At the r2SCAN+rVV10 level, RaS·8H$_{2}$O (P4) shows a V/N of 9.4 Å³ per atom.

According to DFT (r2SCAN), CsY$_{3}$As$_{2}$S$_{2}$ (R$\bar{3}$m) has a formation energy from the elements of -1.98 eV/atom.